First-principles data

When a C atom (bonded to H, 2 C and Ru, and to Ru of the surface; one of 2 alike) of intact adsorbed Ru(EtCp)2 on bare Ru(0001) surface (coverage 0.99 per nm²) is calculated with r2SCAN on r2SCAN+rVV10 geometries (remark: at best metastable, as a reacted form is lower), the Bader charge on C in the ground state is -0.23 e, the Bader atomic charge q(C) in the core-hole final state, hole charge counted is -1.23 e and the extra electrons in the adsorbate's Bader volumes with the core hole relative to the ground state (overestimate of charge transfer) is 0.68.
When the OH-covered Si-terminated HfSi(210) surface (cell axes b < c < a) (1.07 nm² cell) is calculated with RPBE//rev-vdW-DF2 (remark: not checked against measurements; lies above a mixture of thinner and denser layers in rev-vdW-DF2), the mean formation energy per adsorbate at 5.6 per nm², against H2O(g) and H2(g) is -0.74 eV and the mean formation energy per adsorbate at 11.2 per nm², against H2O(g) and H2(g) is -0.46 eV.
We ran transition-state theory on r2SCAN+rVV10 on the reaction Hf(OtBu)4 → C16H35HfO4* + H* (by C-H scission; Hf(OtBu)4 = tetrakis(tert-butoxo)hafnium) on pristine Pt(111) (1.67 nm² cell, gas at 10 Pa) (remark: this method missed its lab check on sticking probabilities; its electronic state is in doubt) and found that its Arrhenius activation energy for reaction from the adsorbed state (250 °C) is 0.57 eV, its log₁₀ of the Arrhenius prefactor for the surface reaction starting from the adsorbed state, in s⁻¹, at 250 °C is 12.9, its base-10 logarithm of the unimolecular rate constant from the adsorbed state in s⁻¹ at 250 °C is 7.4, its log k_b (base 10, backward reaction, s⁻¹) at 250 °C is 5.3 and its log10 of the reaction probability per surface collision at 250 °C is 0.0.
When an In atom (bonded to 6 O at 2.09 to 2.63 Å) in InGaZnO4 (amorphous, low density, 5.24 g/cm³) (defect-free, quenched sample 4) is calculated with HSE06 on r2SCAN geometries (remark: such values missed their lab check, which had only other elements; a learned potential made the glass), the ¹¹⁵In quadrupolar coupling constant C_Q is -125 MHz.